{"compound": "Σ75 (7-51)[11-2] symmetric tilt grain boundary in rock-salt ZrN", "method": "r²SCAN", "remark": "not checked against measurements", "work of separation [J/m²]": 3.02}
{"compound": "(336̄2) twin boundary in MoP with the WC structure", "method": "RPBE", "remark": "not checked against measurements", "work of separation [J/m²]": 2.70}
{"compound": "Sigma-3 (11 11 7̄)/(1̄ 1̄ 17)[11̄0] asymmetric tilt grain boundary in face-centered cubic Al", "method": "RPBE", "remark": "not checked against measurements; a lower structure may exist", "work of separation [J/m²]": 1.42}
{"compound": "Sigma-3 (552)/(112)[11̄0] asymmetric tilt grain boundary in face-centered cubic Rh", "method": "r²SCAN", "remark": "not checked against measurements", "work of separation [J/m²]": 4.57}
{"compound": "the (212) twin boundary in β-Sn", "method": "RPBE", "remark": "not checked against measurements; may depend on the cell's size; the boundary is a wide layer", "work of separation [J/m²]": 0.47}
{"compound": "the Σ3 (44-5)/(-2-27)[1-10] asymmetric tilt grain boundary in fcc Ir", "method": "RPBE", "remark": "not checked against measurements", "work of separation [J/m²]": 3.71}
{"compound": "Σ17 (530) symmetric grain boundary with tilt axis [001] in fcc-Cu", "method": "r²SCAN", "remark": "not checked against measurements", "work of separation [J/m²]": 2.93}
{"compound": "bcc Ta Σ3[11̄0](111̄)/(1̄1̄5) ATGB", "method": "RPBE", "remark": "not checked against measurements", "work of separation [J/m²]": 4.54}
{"compound": "[12̄10] symmetric tilt grain boundary with (202̄1) boundary plane in hcp Ru", "method": "r²SCAN", "remark": "not checked against measurements", "work of separation [J/m²]": 5.50}
{"compound": "7.9 H atoms per nm² between two CsCl-type RuAl(110) crystals", "system": "listed from the bottom up, close-packed rows parallel", "method": "RPBE", "remark": "the same calculation in r2SCAN missed its lab check; an idealized interface", "work of separation (at the weakest cut) [J/m²]": 2.85}
{"compound": "twin boundary on the (311) plane in C11b WSi₂", "method": "RPBE", "remark": "not checked against measurements", "work of separation [J/m²]": 2.84}
{"compound": "the Σ25 (534)[11-2] symmetric tilt grain boundary in bcc Nb", "method": "r²SCAN", "remark": "not checked against measurements; may depend on the cell's size", "work of separation [J/m²]": 4.02}
{"compound": "the Σ3 (77-8)/(-1-14)[1-10] asymmetric tilt grain boundary in bcc W", "method": "r²SCAN", "remark": "not checked against measurements", "work of separation [J/m²]": 6.61}
{"compound": "the Σ27 (115)[1-10] symmetric tilt grain boundary in rock-salt HfN", "method": "PBEsol", "remark": "not checked against measurements", "work of separation [J/m²]": 2.28}
{"compound": "the (41-54) twin boundary in WC-type TaN", "method": "r²SCAN", "remark": "not checked against measurements; a lower structure may exist; the cut leaves faces that lie above the crystal's plain ones", "work of separation [J/m²]": 3.64}
{"compound": "Σ77 (8-23)[11-2] symmetric tilt grain boundary in CsCl-type IrAl", "method": "PBEsol", "remark": "not checked against measurements", "work of separation [J/m²]": 3.66}